First-principles data

According to r2SCAN-D4//ωB97X-D3(BJ), gaseous Sb(iPr)Cl2 (name: dichloro(isopropyl)antimony) (remark: not checked against measurements) has an IE_v of 8.91 eV, an adiabatic ionisation energy of 8.45 eV, an EA_adiab of 1.64 eV and an anion vertical detachment energy of 3.20 eV.

At the CCSD(T)//ωB97X-D3(BJ) level, gaseous SiMe (name: methylsilicon) (remark: not checked against measurements) shows an IE_v of 7.10 eV, an adiabatic ionisation energy of 7.01 eV, an EA_vert of 0.75 eV and an anion vertical detachment energy of 0.89 eV.

According to PBE0-D3(BJ)//ωB97X-D3(BJ), gaseous HfCp(NH2) (name: amido(cyclopentadienyl)hafnium) (remark: not checked against measurements) has an IE_v of 6.19 eV, an adiabatic ionisation energy of 5.84 eV, an EA_vert of 0.25 eV, an EA_adiab of 0.30 eV and an anion vertical detachment energy of 0.30 eV.

According to r2SCAN-D4//ωB97X-D3(BJ), gaseous Hf(NHMe)(OMe)3 (name: trimethoxo(methylamido)hafnium) (remark: not checked against measurements) has an IE_v of 7.74 eV and an adiabatic ionisation energy of 7.38 eV.

At the B2GP-PLYP-D3(BJ)//ωB97X-D3(BJ) level, gaseous Mo(C6H6)(CO)2 (name: (benzene)dicarbonylmolybdenum) (remark: not checked against measurements) shows an IE_v of 7.26 eV, an adiabatic ionisation energy of 7.06 eV, an EA_vert of 1.07 eV, an EA_adiab of 1.33 eV and an anion vertical detachment energy of 1.50 eV.

At the r2SCAN-D4//ωB97X-D3(BJ) level, gaseous Si(NHSiMe3) (name: (trimethylsilylamido)silicon) (remark: not checked against measurements) shows an IE_v of 6.60 eV and an adiabatic ionisation energy of 6.21 eV.

At the PBE0-D3(BJ)//ωB97X-D3(BJ) level, gaseous BH2(OMe) (name: methoxyborane) (remark: not checked against measurements) shows an IE_v of 11.14 eV and an adiabatic ionisation energy of 10.10 eV.

At the CCSD(T)//ωB97X-D3(BJ) level, gaseous NI3 (name: nitrogen triiodide) shows an IE_v of 8.72 eV.

According to B2GP-PLYP-D3(BJ)//ωB97X-D3(BJ), gaseous CCl2I2 (name: dichlorodiiodomethane) has an IE_v of 9.24 eV.

At the ωB97M-V//ωB97X-D3(BJ) level, gaseous NO3 (name: the neutral radical of the nitrato ligand) (remark: not checked against measurements; spin-contaminated) shows an IE_v of 13.03 eV.

According to B2GP-PLYP-D3(BJ)//ωB97X-D3(BJ), gaseous Ag(NH3) (name: amminesilver) (remark: not checked against measurements) has an IE_v of 6.03 eV, an adiabatic ionisation energy of 5.86 eV, an EA_vert of 0.52 eV, an adiabatic EA (anion relaxes to weakly associated fragments) of 1.14 eV and a vertical detachment energy of the anion (weakly bound fragments) of 1.37 eV.

At the PBE0-D3(BJ)//ωB97X-D3(BJ) level, gaseous SnH2(NH2) (name: amidodihydridotin) (remark: not checked against measurements) shows an IE_v of 7.76 eV, an adiabatic ionisation energy of 6.95 eV, an EA_vert of 1.01 eV, an EA_adiab of 1.69 eV and an anion vertical detachment energy of 2.33 eV.

According to PBE0-D3(BJ)//ωB97X-D3(BJ), gaseous MgH(OH) (name: hydrido(hydroxo)magnesium) (remark: not checked against measurements) has an IE_v of 10.25 eV, an adiabatic ionization energy (rearranged cation) of 7.10 eV, an EA_adiab of 0.30 eV and an anion vertical detachment energy of 0.78 eV.

At the r2SCAN-D4//ωB97X-D3(BJ) level, gaseous CF2ClBr (name: bromochlorodifluoromethane) (remark: this method's mean absolute error is over its lab check's limit) shows an IE_v of 11.01 eV.

According to r2SCAN-D4//ωB97X-D3(BJ), gaseous CoF2(NH2) (name: amidodifluorocobalt) (remark: not checked against measurements) has an IE_v of 10.13 eV and an EA_vert of 1.88 eV.

According to CCSD(T)//ωB97X-D3(BJ), gaseous SeH(vinyl) (name: hydrido(vinyl)selenium) (remark: not checked against measurements) has an IE_v of 8.74 eV and an adiabatic ionisation energy of 8.65 eV.

According to B2GP-PLYP-D3(BJ)//ωB97X-D3(BJ), gaseous PtI2 (name: platinum diiodide) (remark: not checked against measurements; includes a large, rough spin-orbit shift) has an IE_v of 9.28 eV.

According to PBE0-D3(BJ)//ωB97X-D3(BJ), gaseous GeCl3(NC4H8) (name: trichloro(pyrrolidino)germane) (remark: not checked against measurements) has an IE_v of 8.89 eV, an adiabatic ionisation energy of 8.00 eV, an EA_adiab of 1.43 eV and an anion vertical detachment energy of 3.11 eV.

According to CCSD(T)//ωB97X-D3(BJ), gaseous InMe2F (name: fluorodimethylindium) (remark: not checked against measurements) has an IE_v of 10.04 eV, an adiabatic ionisation energy of 9.15 eV, an EA_adiab of 0.66 eV and an anion vertical detachment energy of 1.52 eV.

According to B2GP-PLYP-D3(BJ)//ωB97X-D3(BJ), gaseous PdS (name: palladium monosulfide) (remark: not checked against measurements) has an IE_v of 8.79 eV, an adiabatic ionisation energy of 8.80 eV, an EA_vert of 1.86 eV, an EA_adiab of 1.86 eV and an anion vertical detachment energy of 1.88 eV.

At the CCSD(T)//ωB97X-D3(BJ) level, gaseous BeS (name: beryllium monosulfide) (remark: not checked against measurements) shows an IE_v of 9.27 eV, an adiabatic ionisation energy of 9.14 eV, an EA_vert of 2.24 eV, an EA_adiab of 2.32 eV and an anion vertical detachment energy of 2.36 eV.

According to PBE0-D3(BJ)//ωB97X-D3(BJ), gaseous Zr(MeCp)Me(OMe) (name: methoxo(methyl)(methylcyclopentadienyl)zirconium) (remark: not checked against measurements) has an IE_v of 5.88 eV, an adiabatic ionisation energy of 5.70 eV, an EA_vert of 0.03 eV, an EA_adiab of 0.13 eV and an anion vertical detachment energy of 0.17 eV.

According to ωB97M-V//ωB97X-D3(BJ), gaseous MoCl4(NEtMe) (name: tetrachloro(ethylmethylamido)molybdenum) (remark: not checked against measurements; far from the other functionals) has an IE_v of 8.59 eV.

At the B2GP-PLYP-D3(BJ)//ωB97X-D3(BJ) level, gaseous SiMe2(SH) (name: dimethyl(sulfanyl)silicon) (remark: not checked against measurements) shows an IE_v of 7.33 eV, an adiabatic ionisation energy of 6.24 eV, an EA_vert of 0.56 eV, an EA_adiab of 1.32 eV and an anion vertical detachment energy of 2.04 eV.